Simulation summary

## CeYH2Br4 (space group P-6m2)
r²SCAN+rVV10 results
net magnetic moment μ: 0.00 μ_B/atom

## Cr3C (space group Cmcm)
r²SCAN results
net magnetic moment μ: 0.00 μ_B/atom

## NaGd(SO4)2·H2O (space group P3_221)
r²SCAN results
net magnetic moment μ: 0.47 μ_B/atom

## NH4Te2·NH3 (space group P1)
r²SCAN+rVV10 results
net magnetic moment μ: 0.00 μ_B/atom

## ordered Ba0.3Ca0.7 (space group C2/m)
r²SCAN results
net magnetic moment μ: 0.00 μ_B/atom

## Mn5Ge3 (space group C2/c)
r²SCAN results
net magnetic moment μ: 2.10 μ_B/atom
experiment: Mn5Ge3 (Mn5Si3 type, P63/mcm): saturation moment per atom 1.56 μB

## MgCrPd6 (space group P4/mmm)
r²SCAN results
net magnetic moment μ: 0.00 μ_B/atom

## Fe3Pd13 (space group Amm2)
r²SCAN results
net magnetic moment μ: 0.90 μ_B/atom

## NaNiUS4 (space group P21/m)
r²SCAN results
net magnetic moment μ: 0.00 μ_B/atom

## K2Co2(SO4)3 (space group P212121)
r²SCAN+U results
net magnetic moment μ: 0.00 μ_B/atom

## Rb2CaCuF6 (space group P4/mmm)
r²SCAN+U results
net magnetic moment μ: 0.00 μ_B/atom

## La3MnN5 (space group I4/mcm)
r²SCAN results
net magnetic moment μ: 0.11 μ_B/atom

## Ti5Zn2In (space group I4/mmm)
r²SCAN results
net magnetic moment μ: 0.00 μ_B/atom

## VMoCr14 (space group Cmmm)
r²SCAN results
net magnetic moment μ: 0.01 μ_B/atom

## CaBiGa2O6 (space group R3)
r²SCAN results
net magnetic moment μ: 0.00 μ_B/atom

## Ti3Sn (space group Pm-3n)
r²SCAN results
net magnetic moment μ: 0.89 μ_B/atom

## Rh3Pt4Cu2 (space group C2/m)
r²SCAN results
net magnetic moment μ: 0.00 μ_B/atom

## Y6Cu2S (space group P2_1/c)
r²SCAN results
net magnetic moment μ: 0.16 μ_B/atom

## CuCrF6 (space group R-3)
r²SCAN+U results
net magnetic moment μ: 0.12 μ_B/atom

## MnNb4C2S4 (space group P2/m)
r²SCAN results
net magnetic moment μ: 0.00 μ_B/atom

## ZnV3O(PO4)3 (space group P2_1/m)
r²SCAN+U results
net magnetic moment μ: 0.10 μ_B/atom

## UZrS4 (space group C2/m)
r²SCAN+rVV10 results
net magnetic moment μ: 0.33 μ_B/atom

## Mg3NbFe8 (space group R3m)
r²SCAN results
net magnetic moment μ: 1.45 μ_B/atom

## BaGd2Si2S8 (space group Cc)
r²SCAN results
net magnetic moment μ: 0.00 μ_B/atom

## melilite-type Eu2Be2SiO7
r²SCAN results
net magnetic moment μ: 1.00 μ_B/atom

## CaFe2Al (space group Pmma)
r²SCAN results
net magnetic moment μ: 1.17 μ_B/atom

## ScMgCo (space group Cmcm)
r²SCAN results
net magnetic moment μ: 0.26 μ_B/atom

## CsAgCo2Cl8 (space group P1)
r²SCAN+U+rVV10 results
net magnetic moment μ: 0.00 μ_B/atom

## Sr3LuCrO6 (space group R-3c)
r²SCAN+U results
net magnetic moment μ: 0.00 μ_B/atom

## Ti4V3Fe5 (space group Amm2)
r²SCAN results
net magnetic moment μ: 0.38 μ_B/atom

## Ti4Cr2C3As3 (space group C2/c)
r²SCAN results
net magnetic moment μ: 0.00 μ_B/atom

## HfCo6Al5 (space group Cmmm)
r²SCAN results
net magnetic moment μ: 0.00 μ_B/atom